Calculated properties

compound  symmetry  functional  ħω_p (intraband, unscreened) [eV]  smallest principal value of unscreened ħω_p [eV]  lowest plasmon energy ħω_pl [eV]  solar absorptance of an opaque sample [%]  light transmittance τv of a 10 nm layer [%]  spectral extent of optical hyperbolicity [eV]
barium rhodium germanide BaRh3Ge6  Cmcm  r2SCAN  3.22  1.54  15.52  49  28  0.12